Task: estimate the DFT (PBEsol) result for the band of the Si-O stretch of OH bonded to Hf and Si (mixed with the motion of the slab's own bonds; one mode per cell) at the reacting site after the step O-HfCl3* + H2O → O-HfCl2(OH)* + HCl (earlier: HfCl4 binds at O-H and loses Cl as HCl) on low-cristobalite SiO$_{2}$(101) (single-silanol coverage: 4.9 nm⁻²) (supercell cross-section 1.6 nm²) (remark: the product may have lower forms).
Answer: average length of the stretching bonds 1.686 Å

Task: estimate the r2SCAN+rVV10 result for the band of the Si-B stretch of BH2 bonded to Si (mixed with the motion of the slab's own bonds; one mode per cell) at the reacting site after the step BH3(g) → BH2* + H* (at two bonded surface atoms (bare Si and bare Si)) on Si(110) surface with all other sites capped by H (supercell cross-section 1.3 nm²) (remark: the product may have lower forms).
Answer: average length of the stretching bonds 1.964 Å, longitudinal interatomic force constant (Cartesian IFC) of the bond 12.5 eV/Å² and band composition (share of the assigned motion) 74 %